First-principles data

Task: estimate the PBEsol result for TaRu (space group P4/mmm).
Answer: density of states N(E) averaged over approximately EF ± 0.2 eV 1.000 states/eV per atom and mean carrier speed at the Fermi energy 4.909 10⁵ m/s

Q: What does HSE06 give for MnCoPd₂Ni₂ (space group P2/m) (-0.75% uniaxial strain along [010])?
A: The density of states N(E) averaged over approximately EF ± 0.2 eV is 0.216 states/eV per atom, the spin polarization near EF is -13.65 % and the highest spin magnetic moment among all atomic sites is 4.125 Bohr magnetons.

Q: What does r²SCAN give for Rb₂KIn₃Sb₂ (space group R-3m)?
A: The density of states N(E) averaged over approximately EF ± 0.2 eV is 0.783 states/eV per atom.

Task: estimate the PBEsol+SOC result for gamma-MnS (space group P63mc) (at 1 GPa) (remark: not the ground state).
Answer: density of states N(E) averaged over approximately EF ± 0.2 eV 0.544 states/eV per atom, highest spin magnetic moment among all atomic sites 4.234 Bohr magnetons and maximum absolute site-resolved orbital moment m_orb 0.005 Bohr magnetons
In the lab, MnS (wurtzite, P63mc) at ambient pressure shows an ordered moment of 5 μB (for Mn).

Task: estimate the SOGGA result for Hf₃Zr₂In₃ (space group Immm).
Answer: density of states N(E) averaged over approximately EF ± 0.2 eV 0.797 states/eV per atom

Task: estimate the PBEsol+SOC result for UNiP₂ (space group P4/nmm) (+1.5% biaxial strain in the (001) plane, other dimensions held).
Answer: density of states N(E) averaged over approximately EF ± 0.2 eV 1.364 states/eV per atom, highest spin magnetic moment among all atomic sites 0.946 Bohr magnetons and maximum absolute site-resolved orbital moment m_orb 1.300 Bohr magnetons

Q: What does SOGGA give for Hf3Ti2In3 (space group Immm)?
A: The density of states N(E) averaged over approximately EF ± 0.2 eV is 0.824 states/eV per atom.

Task: estimate the HSE06 result for Sc₅PdGa₄ (space group P4/mmm).
Answer: density of states N(E) averaged over approximately EF ± 0.2 eV 0.300 states/eV per atom, VRH shear modulus G 37.74 GPa, E_Hill 98.87 GPa, C11 107.0 GPa, C12 83.17 GPa and C13 73.00 GPa

Task: estimate the HSE06 result for W3Ru4Ti (space group I4/mmm) (on the lattice of Nb3Ru4Ti).
Answer: density of states N(E) averaged over approximately EF ± 0.2 eV 0.495 states/eV per atom

Task: estimate the r²SCAN result for Sb₂Au₂Sn (space group P3m1).
Answer: density of states N(E) averaged over approximately EF ± 0.2 eV 0.427 states/eV per atom

Q: What does PBEsol give for Pt₃Cu₅ (space group P4mm)?
A: The density of states N(E) averaged over approximately EF ± 0.2 eV is 0.562 states/eV per atom.

Q: What does HSE06 give for CuGa2S4 (space group P-3m1)?
A: The density of states N(E) averaged over approximately EF ± 0.2 eV is 0.335 states/eV per atom.

Task: estimate the TPSS result for HfTiSb (space group P-62m).
Answer: density of states N(E) averaged over approximately EF ± 0.2 eV 1.190 states/eV per atom

Task: estimate the rVV10 result for Pu2Ir (space group P-62m).
Answer: density of states N(E) averaged over approximately EF ± 0.2 eV 3.448 states/eV per atom, spin polarization near EF 84.54 % and highest spin magnetic moment among all atomic sites 5.092 Bohr magnetons

Task: estimate the TM result for Lu₆Bi₂O (space group Fm-3m).
Answer: density of states N(E) averaged over approximately EF ± 0.2 eV 1.131 states/eV per atom

Task: estimate the rev-vdW-DF2 result for Cu2SnC2 (space group Imm2).
Answer: density of states N(E) averaged over approximately EF ± 0.2 eV 0.346 states/eV per atom

Q: What does r²SCAN give for Ti₂BiSb₃ (space group Fmm2) (+1% biaxial strain in the (001) plane)?
A: The density of states N(E) averaged over approximately EF ± 0.2 eV is 0.303 states/eV per atom, the strain energy per atom is 2.164 meV/atom and the average in-plane stress (tensile positive) is 1.653 GPa.

Task: estimate the r²SCAN result for PdPtNi₄B₂ (space group Amm2) (-0.8% biaxial strain in the (001) plane).
Answer: density of states N(E) averaged over approximately EF ± 0.2 eV 0.610 states/eV per atom, strain energy per atom 1.100 meV/atom and average in-plane stress (tensile positive) -2.137 GPa

Task: estimate the r²SCAN result for La2Ru4GeSb3 (space group P-4m2) (on the lattice of La2Ni4GeSb3) (remark: doubtful).
Answer: density of states N(E) averaged over approximately EF ± 0.2 eV 0.610 states/eV per atom

Q: What does vdW-DF give for rutile VO2 (space group P42/mnm) (+3% uniaxial strain along [110])?
A: The density of states N(E) averaged over approximately EF ± 0.2 eV is 0.520 states/eV per atom, the spin polarization near EF is 98.09 % and the highest spin magnetic moment among all atomic sites is 1.094 Bohr magnetons.

Q: What does r²SCAN give for Ni₇Al (space group Fm-3m)?
A: The density of states N(E) averaged over approximately EF ± 0.2 eV is 1.025 states/eV per atom, the spin polarization near EF is -62.41 %, the VRH shear modulus G is 95.74 GPa, the E_Hill is 248.2 GPa, the C11 is 275.6 GPa and the C12 is 166.6 GPa.

Task: estimate the LDA result for YbGa₂P₂ (space group P-3m1).
Answer: density of states N(E) averaged over approximately EF ± 0.2 eV 0.266 states/eV per atom

Task: estimate the r²SCAN result for PdInF₆ (space group P-1) (remark: doubtful: the average over energy may be far from the value at the Fermi level itself, and can even change the other way).
Answer: density of states N(E) averaged over approximately EF ± 0.2 eV 0.589 states/eV per atom

Q: What does vdW-DF-cx give for ZrPd₂In (space group P4/mmm)?
A: The density of states N(E) averaged over approximately EF ± 0.2 eV is 0.599 states/eV per atom, the mean carrier speed at the Fermi energy is 3.821 10⁵ m/s, the VRH shear modulus G is 36.40 GPa, the E_Hill is 99.94 GPa, the C11 is 160.2 GPa and the C12 is 129.5 GPa.

Q: What does LAK give for YbPtAs (space group P-62m) (at 6 GPa)?
A: The density of states N(E) averaged over approximately EF ± 0.2 eV is 0.308 states/eV per atom.

Q: What does AM05 give for Hf₃Zr₂C₄N (space group R3m)?
A: The density of states N(E) averaged over approximately EF ± 0.2 eV is 0.166 states/eV per atom.

Task: estimate the HSE06 result for SrNiPdSi (space group R3m).
Answer: density of states N(E) averaged over approximately EF ± 0.2 eV 0.446 states/eV per atom and mean carrier speed at the Fermi energy 7.185 10⁵ m/s

Q: What does r²SCAN give for GdPd₂Si₂ (space group I4/mmm) (-4.5% uniaxial strain along [001])?
A: The density of states N(E) averaged over approximately EF ± 0.2 eV is 0.406 states/eV per atom, the spin polarization near EF is -7.68 %, the highest spin magnetic moment among all atomic sites is 6.820 Bohr magnetons, the strain energy per atom is 13.67 meV/atom and the uniaxial stress (tension positive) is -5.923 GPa.

Q: What does r2SCAN+SOC give for Ti₅Se₄ (space group I4/m) (at 2.5 GPa)?
A: The density of states N(E) averaged over approximately EF ± 0.2 eV is 0.685 states/eV per atom.

Q: What does r²SCAN give for SnGe₇C₂ (space group I-4m2)?
A: The density of states N(E) averaged over approximately EF ± 0.2 eV is 0.167 states/eV per atom.

Q: What does r²SCAN give for Hf₂IrRhFe₂Ga₂ (space group P-4m2)?
A: The density of states N(E) averaged over approximately EF ± 0.2 eV is 0.114 states/eV per atom.

Q: What does LDA give for AgSb2Te4 (space group R-3m) (remark: doubtful)?
A: The density of states N(E) averaged over approximately EF ± 0.2 eV is 0.480 states/eV per atom.